Calculated properties

According to r²SCAN+rVV10, melt-quenched amorphous SiMgBON (28.4 at.% Si, 10.9 at.% Mg, 2.5 at.% B, 32 at.% O and 26.2 at.% N) (remark: a learned potential made the glass) has a mean bond length of 1.787 Å and a formation energy of -2.04 eV atom⁻¹.

According to a learned potential, melt-quenched amorphous lanthanum silicon oxide (La0.5Si0.5O1.75) has a mass density (ρ) of 4.556 g cm⁻³, a number density n of 67.67 atoms/nm³ and a mean cationic coordination number of 5.693.

At the r²SCAN+rVV10 level, amorphous Si75Zr10Al9B6 oxide (remark: a learned potential made the glass) shows a mass density (ρ) of 2.453 g cm⁻³, an elastic modulus of 60.5 GPa, a mean cationic coordination number ⟨CN⟩ of 4.05, a mean bond length of 1.669 Å and a formation energy of -3.00 eV atom⁻¹.

According to r²SCAN+rVV10, amorphous 52.9SiO2-25.7B2O3-21.3Al2O3 (mol%) (remark: a learned potential made the glass) has a mass density (ρ) of 2.313 g cm⁻³, an elastic modulus of 61.8 GPa, a mean cationic coordination number ⟨CN⟩ of 3.72, a mean bond length of 1.599 Å and a formation energy of -2.85 eV atom⁻¹.

At the r2SCAN level, melt-quenched amorphous SiON (41.6 at.% Si, 8.8 at.% O and 49.6 at.% N) (remark: a learned potential made the glass) shows a low-frequency dielectric constant of 8.14.

According to r²SCAN+rVV10, melt-quenched amorphous HfSiON (30.3 at.% Hf, 5.4 at.% Si, 50.2 at.% O and 14.1 at.% N) (remark: a learned potential made the glass) has a mass density (ρ) of 8.679 g cm⁻³, an elastic modulus of 146 GPa, a mean cationic coordination number ⟨CN⟩ of 5.81, a mean bond length of 2.073 Å and a formation energy of -3.13 eV atom⁻¹.

At the r²SCAN+rVV10 level, amorphous La41Y28Si17Hf14 oxide (remark: a learned potential made the glass) shows a mass density (ρ) of 5.957 g cm⁻³, an elastic modulus of 99.0 GPa, a mean cationic coordination number ⟨CN⟩ of 6.20, a mean bond length of 2.293 Å and a formation energy of -3.68 eV atom⁻¹.

At the r²SCAN+rVV10 level, amorphous In59Zn19Ga17Sn5 oxide (remark: a learned potential made the glass) shows a mass density (ρ) of 6.538 g cm⁻³, an elastic modulus of 114 GPa, a mean cationic coordination number ⟨CN⟩ of 5.33, a mean bond length of 2.096 Å and a formation energy of -1.78 eV atom⁻¹.

According to r²SCAN+rVV10, melt-quenched amorphous silicon germanium aluminum oxide (Si0.71Ge0.17Al0.12O1.94) (remark: a learned potential made the glass) has a mass density (ρ) of 2.563 g cm⁻³, an elastic modulus of 66.1 GPa, a mean cationic coordination number ⟨CN⟩ of 4.02, a mean bond length of 1.657 Å and a formation energy of -2.75 eV atom⁻¹.

At the a learned potential level, melt-quenched amorphous Te-Ge-Si-As (17 at.% Ge, 15 at.% Si and 10 at.% As, balance Te) shows a mass density (ρ) of 4.806 g cm⁻³, a number density n of 29.51 atoms/nm³ and a ⟨r⟩ of 2.772.

At the r²SCAN with HSE06's shift level, melt-quenched amorphous zirconium hafnium aluminum oxide (Zr0.63Hf0.3Al0.07O1.965) (remark: a learned potential made the glass) shows a calculated Tauc optical gap of 5.13 eV and an index of refraction (n) for 633 nm light of 2.120.

According to r²SCAN+rVV10, melt-quenched amorphous C:H (31 at.% H, density 1.877 g/cm³) (remark: a learned potential made the glass) has an elastic modulus of 132 GPa, a ⟨CN⟩ of 3.20, a mean bond length of 1.433 Å, a formation energy of 0.229 eV atom⁻¹ and a P of 4.7 GPa.